Calculated properties

trigonal Cd2STe (P3m1), biaxially strained by +4.5% in the (0001) plane, cell otherwise fixed by GGA-PBEsol => lowest optical phonon at the zone centre (negative if imaginary) 35.58 cm⁻¹
trigonal MgMnO2 (P3m1) by rigid-ion Morse (force field) (remark: not the ground state) => shear modulus (Hill average) 21.24 GPa, Young's modulus (Hill average) 59.36 GPa, elastic constant C11 142.2 GPa, elastic constant C12 98.54 GPa, elastic constant C13 89.92 GPa, elastic constant C33 89.50 GPa